At the r2SCAN+rVV10 level, the reaction Hf(NEtMe)4 → HfC12H32N4(H)* (in which the surface's O-H bond parts, with what it took from the surface in brackets; Hf(NEtMe)4 = tetrakis(ethylmethylamido)hafnium) at a full inhibitor layer of acetylacetone (enol) (bound by Hacac + OH* → C5H7O2* + H2O; 3.3 per nm²) on amorphous HfO2 with 6.7 OH/nm² (1.19 nm² cell) (remark: one patch of a glass that a learned potential made) shows a transition-state N–H distance (reacting atoms) of 1.14 Å, a transition-state O–H distance (reacting atoms) of 1.41 Å and a transition-state Hf–O distance (reacting atoms) of 4.62 Å. At the hybrid DFT (HSE06) level, V on Al's site in wurtzite AlN [P63mc] (charge +2) shows a V–N distance to the 4 nearest N neighbors of 1.82 Å and a spring constant along the V–N axis for each of the 4 nearest N atoms of 16.0 eV/Å². At the r2SCAN ΔSCF on HSE06 geometries level, an N atom (bonded to 3 Si at 1.70 to 1.72 Å; 2.6 Å from the defect's centre; 2.1 Å into the amorphous Si3N4 from the interface) at interstitial H (charge -1; 1.1 Å into the amorphous Si3N4 from the interface) in a stack of Si3N4 on Si(001) (remark: atoms' shifts narrowly missed their lab check; one small model of the interface) shows an E_B(N 1s, with defect) − E_B(N 1s, same atom without defect) of -0.45 eV. At the DFT (PBEsol) level, a pseudomorphic Mo monolayer on Ru(0001) (remark: the added element's arrangement is assumed) shows a workfunction of 5.1 eV. At the r2SCAN+rVV10 level, an unsupported (100) nanosheet comprising 8 cationic layers of t-ZrO2 (P42/nmc) (indexed on a 3.6 × 3.6 × 5.2 Å cell, with 3 × (O replaced by 2 F) on each face per 37 Å² cell) (remark: not checked against measurements; it may have no barrier to the lower form; only metastable) shows a layer-averaged cation Bader charge (cation layer 7, numbered from the side with the higher vacuum level) of 2.72 e and a layer-averaged cation Bader charge (cation layer 8, numbered from the side with the higher vacuum level) of 2.75 e. According to r2SCAN-D4//PBE0-D3(BJ), the gas-phase reaction InEt → In + Et (remark: not checked against measurements; spin-orbit coupling is treated only roughly) has an enthalpy of bond dissociation at 298 K of 169.2 kJ mol⁻¹. At the B2GP-PLYP-D3(BJ)//ωB97X-D3(BJ) level, dissociative ionization of gaseous C2H5F to CH2F⁺ + CH3 + 2e⁻ by electron impact (parent molecule: fluoroethane) (remark: this method's mean absolute error is over its lab check's limit) shows a thermochemical threshold at 0 K of 12.84 eV. According to hybrid DFT (HSE06), C on B's site beside C on N's site in free-standing monolayer h-BN (remark: not checked against measurements) has a pairing energy for neutral pair from neutral constituents (isolated defects minus complex) of 4.08 eV.